{"formula": "orthorhombic CuAsTe", "sg": "Pnma, #62", "xc": "r²SCAN", "√⟨u_a²⟩ of Cu at 298 K [Å]": 0.114, "r.m.s. amplitude of vibration of copper parallel to the b axis at 298 K [Å]": 0.120, "Cu c-axis RMS displacement at 298 K [Å]": 0.122, "√⟨u_a²⟩ of As at 298 K [Å]": 0.096, "r.m.s. amplitude of vibration of arsenic parallel to the b axis at 298 K [Å]": 0.112, "As c-axis RMS displacement at 298 K [Å]": 0.105}
{"formula": "rhombohedral NiIn2SnO6", "sg": "R3, #146", "xc": "r2SCAN+U", "O c-axis RMS displacement at 298 K [Å]": 0.078, "rms vibrational amplitude of oxygen in a direction perpendicular to c at 298 K [Å]": 0.071}
{"formula": "Sr3AlP3", "sg": "Pnma", "xc": "r2SCAN+rVV10", "√⟨u_a²⟩ of Sr at 298 K [Å]": 0.102, "r.m.s. amplitude of vibration of strontium parallel to the b axis at 298 K [Å]": 0.095, "Sr c-axis RMS displacement at 298 K [Å]": 0.101, "√⟨u_a²⟩ of Al at 298 K [Å]": 0.092, "r.m.s. amplitude of vibration of aluminum parallel to the b axis at 298 K [Å]": 0.091, "Al c-axis RMS displacement at 298 K [Å]": 0.087}
{"formula": "monoclinic Gd5Ru2O12", "sg": "C2/m, #12", "xc": "r²SCAN", "√⟨u_a²⟩ of O at 298 K [Å]": 0.077, "r.m.s. amplitude of vibration of oxygen parallel to the b axis at 298 K [Å]": 0.076, "O c-axis RMS displacement at 298 K [Å]": 0.078}
{"formula": "tetragonal BaCa4Cu2N4", "sg": "P4/ncc, #130", "xc": "r²SCAN", "N c-axis RMS displacement at 298 K [Å]": 0.081, "rms vibrational amplitude of nitrogen in a direction perpendicular to c at 298 K [Å]": 0.100}
{"formula": "τ7-Fe2Al3Si3", "xc": "r²SCAN", "√⟨u_a²⟩ of Si at 298 K [Å]": 0.068, "r.m.s. amplitude of vibration of silicon parallel to the b axis at 298 K [Å]": 0.095, "Si c-axis RMS displacement at 298 K [Å]": 0.065}
{"formula": "GaO", "sg": "Immm", "xc": "r²SCAN", "√⟨u_a²⟩ of Ga at 298 K [Å]": 0.073, "r.m.s. amplitude of vibration of gallium parallel to the b axis at 298 K [Å]": 0.083, "Ga c-axis RMS displacement at 298 K [Å]": 0.069, "√⟨u_a²⟩ of O at 298 K [Å]": 0.075, "r.m.s. amplitude of vibration of oxygen parallel to the b axis at 298 K [Å]": 0.074, "O c-axis RMS displacement at 298 K [Å]": 0.086}
{"formula": "monoclinic CaAl2O4", "sg": "P21/m, #11", "xc": "r²SCAN", "√⟨u_a²⟩ of O at 298 K [Å]": 0.060, "r.m.s. amplitude of vibration of oxygen parallel to the b axis at 298 K [Å]": 0.066, "O c-axis RMS displacement at 298 K [Å]": 0.063}
{"formula": "monoclinic YTiO3", "sg": "Cc, #9", "xc": "r2SCAN+U", "√⟨u_a²⟩ of Y at 298 K [Å]": 0.060, "r.m.s. amplitude of vibration of yttrium parallel to the b axis at 298 K [Å]": 0.061, "Y c-axis RMS displacement at 298 K [Å]": 0.072, "√⟨u_a²⟩ of Ti at 298 K [Å]": 0.072, "r.m.s. amplitude of vibration of titanium parallel to the b axis at 298 K [Å]": 0.076, "Ti c-axis RMS displacement at 298 K [Å]": 0.056}
{"formula": "tetragonal CoMnCrO4", "sg": "P4122, #91", "xc": "r2SCAN+U", "O c-axis RMS displacement at 298 K [Å]": 0.069, "rms vibrational amplitude of oxygen in a direction perpendicular to c at 298 K [Å]": 0.069}
{"formula": "monoclinic K2C2O4·H2O", "sg": "C2/c, #15", "xc": "r²SCAN", "√⟨u_a²⟩ of K at 298 K [Å]": 0.167, "r.m.s. amplitude of vibration of potassium parallel to the b axis at 298 K [Å]": 0.149, "K c-axis RMS displacement at 298 K [Å]": 0.143, "√⟨u_a²⟩ of H at 298 K [Å]": 0.210, "r.m.s. amplitude of vibration of hydrogen parallel to the b axis at 298 K [Å]": 0.185, "H c-axis RMS displacement at 298 K [Å]": 0.182}
{"formula": "rhombohedral Ba4PbCl10", "sg": "R-3m, #166", "xc": "r2SCAN+rVV10", "Ba c-axis RMS displacement at 298 K [Å]": 0.120, "rms vibrational amplitude of barium in a direction perpendicular to c at 298 K [Å]": 0.114, "Pb c-axis RMS displacement at 298 K [Å]": 0.130, "rms vibrational amplitude of lead in a direction perpendicular to c at 298 K [Å]": 0.265, "Cl c-axis RMS displacement at 298 K [Å]": 0.130, "rms vibrational amplitude of chlorine in a direction perpendicular to c at 298 K [Å]": 0.129}
{"formula": "SrB2O4", "sg": "Pbcn", "xc": "r²SCAN", "√⟨u_a²⟩ of Sr at 298 K [Å]": 0.081, "r.m.s. amplitude of vibration of strontium parallel to the b axis at 298 K [Å]": 0.080, "Sr c-axis RMS displacement at 298 K [Å]": 0.092, "√⟨u_a²⟩ of B at 298 K [Å]": 0.076, "r.m.s. amplitude of vibration of boron parallel to the b axis at 298 K [Å]": 0.071, "B c-axis RMS displacement at 298 K [Å]": 0.120}
{"formula": "Ca7SnN6", "sg": "Ibam", "xc": "r²SCAN", "√⟨u_a²⟩ of Ca at 298 K [Å]": 0.088, "r.m.s. amplitude of vibration of calcium parallel to the b axis at 298 K [Å]": 0.087, "Ca c-axis RMS displacement at 298 K [Å]": 0.100, "√⟨u_a²⟩ of Sn at 298 K [Å]": 0.063, "r.m.s. amplitude of vibration of tin parallel to the b axis at 298 K [Å]": 0.059, "Sn c-axis RMS displacement at 298 K [Å]": 0.074}
{"formula": "tetragonal Cu2CoSnSe4", "sg": "I-42m, #121", "xc": "r²SCAN", "Cu c-axis RMS displacement at 298 K [Å]": 0.132, "rms vibrational amplitude of copper in a direction perpendicular to c at 298 K [Å]": 0.126, "Co c-axis RMS displacement at 298 K [Å]": 0.102, "rms vibrational amplitude of cobalt in a direction perpendicular to c at 298 K [Å]": 0.103, "Sn c-axis RMS displacement at 298 K [Å]": 0.099, "rms vibrational amplitude of tin in a direction perpendicular to c at 298 K [Å]": 0.098}
{"formula": "low cristobalite (SiO2)", "xc": "r²SCAN", "Si c-axis RMS displacement at 298 K [Å]": 0.088, "rms vibrational amplitude of silicon in a direction perpendicular to c at 298 K [Å]": 0.086, "O c-axis RMS displacement at 298 K [Å]": 0.116, "rms vibrational amplitude of oxygen in a direction perpendicular to c at 298 K [Å]": 0.130}
{"formula": "hexagonal Cs2NaFeF6", "xc": "r2SCAN+U", "F c-axis RMS displacement at 298 K [Å]": 0.133, "rms vibrational amplitude of fluorine in a direction perpendicular to c at 298 K [Å]": 0.133}
{"formula": "ScNiSn", "sg": "Pnma", "xc": "r²SCAN", "√⟨u_a²⟩ of Sn at 298 K [Å]": 0.097, "r.m.s. amplitude of vibration of tin parallel to the b axis at 298 K [Å]": 0.077, "Sn c-axis RMS displacement at 298 K [Å]": 0.081}
{"formula": "monoclinic MnZr2TaO8", "sg": "C2/m, #12", "xc": "r2SCAN+U", "√⟨u_a²⟩ of Mn at 298 K [Å]": 0.077, "r.m.s. amplitude of vibration of manganese parallel to the b axis at 298 K [Å]": 0.060, "Mn c-axis RMS displacement at 298 K [Å]": 0.069, "√⟨u_a²⟩ of Zr at 298 K [Å]": 0.069, "r.m.s. amplitude of vibration of zirconium parallel to the b axis at 298 K [Å]": 0.084, "Zr c-axis RMS displacement at 298 K [Å]": 0.053}
{"formula": "orthorhombic K2LiTiAs2", "sg": "Ibam, #72", "xc": "r2SCAN+rVV10", "√⟨u_a²⟩ of Ti at 298 K [Å]": 0.090, "r.m.s. amplitude of vibration of titanium parallel to the b axis at 298 K [Å]": 0.102, "Ti c-axis RMS displacement at 298 K [Å]": 0.089, "√⟨u_a²⟩ of As at 298 K [Å]": 0.102, "r.m.s. amplitude of vibration of arsenic parallel to the b axis at 298 K [Å]": 0.114, "As c-axis RMS displacement at 298 K [Å]": 0.099}
{"formula": "GdLu7O12", "sg": "I212121", "xc": "r²SCAN", "√⟨u_a²⟩ of O at 298 K [Å]": 0.072, "r.m.s. amplitude of vibration of oxygen parallel to the b axis at 298 K [Å]": 0.072, "O c-axis RMS displacement at 298 K [Å]": 0.072}
{"formula": "monoclinic NaBaP3O6N3H3", "sg": "C2/m, #12", "xc": "r²SCAN", "√⟨u_a²⟩ of P at 298 K [Å]": 0.092, "r.m.s. amplitude of vibration of phosphorus parallel to the b axis at 298 K [Å]": 0.097, "P c-axis RMS displacement at 298 K [Å]": 0.091, "√⟨u_a²⟩ of O at 298 K [Å]": 0.117, "r.m.s. amplitude of vibration of oxygen parallel to the b axis at 298 K [Å]": 0.126, "O c-axis RMS displacement at 298 K [Å]": 0.121}
{"formula": "monoclinic CaCuAs2O7", "sg": "P21/c, #14", "xc": "r²SCAN", "√⟨u_a²⟩ of As at 298 K [Å]": 0.073, "r.m.s. amplitude of vibration of arsenic parallel to the b axis at 298 K [Å]": 0.070, "As c-axis RMS displacement at 298 K [Å]": 0.075, "√⟨u_a²⟩ of O at 298 K [Å]": 0.103, "r.m.s. amplitude of vibration of oxygen parallel to the b axis at 298 K [Å]": 0.093, "O c-axis RMS displacement at 298 K [Å]": 0.108}
{"formula": "monoclinic NiMnS4", "sg": "C2/m, #12", "xc": "r2SCAN+rVV10", "√⟨u_a²⟩ of Ni at 298 K [Å]": 0.099, "r.m.s. amplitude of vibration of nickel parallel to the b axis at 298 K [Å]": 0.073, "Ni c-axis RMS displacement at 298 K [Å]": 0.076, "√⟨u_a²⟩ of Mn at 298 K [Å]": 0.103, "r.m.s. amplitude of vibration of manganese parallel to the b axis at 298 K [Å]": 0.076, "Mn c-axis RMS displacement at 298 K [Å]": 0.083}
{"formula": "Ge7Si9", "sg": "Pm", "xc": "r²SCAN", "√⟨u_a²⟩ of Ge at 298 K [Å]": 0.082, "r.m.s. amplitude of vibration of germanium parallel to the b axis at 298 K [Å]": 0.082, "Ge c-axis RMS displacement at 298 K [Å]": 0.079, "√⟨u_a²⟩ of Si at 298 K [Å]": 0.082, "r.m.s. amplitude of vibration of silicon parallel to the b axis at 298 K [Å]": 0.081, "Si c-axis RMS displacement at 298 K [Å]": 0.078}
{"formula": "Nd3TaO7", "sg": "C2221", "xc": "r²SCAN", "√⟨u_a²⟩ of O at 298 K [Å]": 0.101, "r.m.s. amplitude of vibration of oxygen parallel to the b axis at 298 K [Å]": 0.086, "O c-axis RMS displacement at 298 K [Å]": 0.079}
{"formula": "orthorhombic Ba4AlSbO8", "sg": "Cmmm, #65", "xc": "r²SCAN", "√⟨u_a²⟩ of Sb at 298 K [Å]": 0.057, "r.m.s. amplitude of vibration of antimony parallel to the b axis at 298 K [Å]": 0.059, "Sb c-axis RMS displacement at 298 K [Å]": 0.057, "√⟨u_a²⟩ of O at 298 K [Å]": 0.086, "r.m.s. amplitude of vibration of oxygen parallel to the b axis at 298 K [Å]": 0.083, "O c-axis RMS displacement at 298 K [Å]": 0.086}
{"formula": "tetragonal ordered Ba0.5Sr0.5MoO4", "sg": "I-4m2, #119", "xc": "r²SCAN", "Ba c-axis RMS displacement at 298 K [Å]": 0.081, "rms vibrational amplitude of barium in a direction perpendicular to c at 298 K [Å]": 0.122, "Sr c-axis RMS displacement at 298 K [Å]": 0.092, "rms vibrational amplitude of strontium in a direction perpendicular to c at 298 K [Å]": 0.125, "Mo c-axis RMS displacement at 298 K [Å]": 0.083, "rms vibrational amplitude of molybdenum in a direction perpendicular to c at 298 K [Å]": 0.119}
{"formula": "monoclinic ordered Zr0.5Ti0.5S2", "sg": "C2/m, #12", "xc": "r2SCAN+rVV10", "√⟨u_a²⟩ of Zr at 298 K [Å]": 0.135, "r.m.s. amplitude of vibration of zirconium parallel to the b axis at 298 K [Å]": 0.075, "Zr c-axis RMS displacement at 298 K [Å]": 0.099, "√⟨u_a²⟩ of Ti at 298 K [Å]": 0.128, "r.m.s. amplitude of vibration of titanium parallel to the b axis at 298 K [Å]": 0.128, "Ti c-axis RMS displacement at 298 K [Å]": 0.102}
{"formula": "La2NiMnO6", "sg": "P21/c", "xc": "r2SCAN+U", "√⟨u_a²⟩ of La at 298 K [Å]": 0.070, "r.m.s. amplitude of vibration of lanthanum parallel to the b axis at 298 K [Å]": 0.073, "La c-axis RMS displacement at 298 K [Å]": 0.070, "√⟨u_a²⟩ of Ni at 298 K [Å]": 0.060, "r.m.s. amplitude of vibration of nickel parallel to the b axis at 298 K [Å]": 0.060, "Ni c-axis RMS displacement at 298 K [Å]": 0.061}
{"formula": "2H delafossite AgInO2", "xc": "r²SCAN", "Ag c-axis RMS displacement at 298 K [Å]": 0.074, "rms vibrational amplitude of silver in a direction perpendicular to c at 298 K [Å]": 0.137, "In c-axis RMS displacement at 298 K [Å]": 0.087, "rms vibrational amplitude of indium in a direction perpendicular to c at 298 K [Å]": 0.069, "O c-axis RMS displacement at 298 K [Å]": 0.079, "rms vibrational amplitude of oxygen in a direction perpendicular to c at 298 K [Å]": 0.085}
{"formula": "triclinic CuSO4·H2O", "sg": "P-1, #2", "xc": "r²SCAN", "√⟨u_a²⟩ of S at 298 K [Å]": 0.079, "r.m.s. amplitude of vibration of sulfur parallel to the b axis at 298 K [Å]": 0.084, "S c-axis RMS displacement at 298 K [Å]": 0.089, "√⟨u_a²⟩ of O at 298 K [Å]": 0.105, "r.m.s. amplitude of vibration of oxygen parallel to the b axis at 298 K [Å]": 0.110, "O c-axis RMS displacement at 298 K [Å]": 0.115}